Computed values

We ran r²SCAN on shandite-type Pd₃Pb₂S₂ and found that its density is 9.03 g/cm³, its energy above competing phases is 9 meV/atom and its states at Fermi level is 0.26 per eV per atom. Measurements on Pd3Pb2S2 (laflammeite, monoclinic) find a density of 9.41 g/cm³ (natural mineral, calculated from X-ray cell).